First-principles data

crystal  symmetry  functional  bulk elastic modulus [GPa]
Na3KB3C21  Cm, No. 8  r²SCAN  125
Hf7PdO16  Cc, No. 9  r²SCAN  153